Bi2NiGaO6 (R3), at T = 600 K / r2SCAN+U / κph ∥ a: 2.4 W/(m K) / b-axis lattice thermal conductivity: 2.4 W/(m K) / κL along c: 2.3 W/(m K)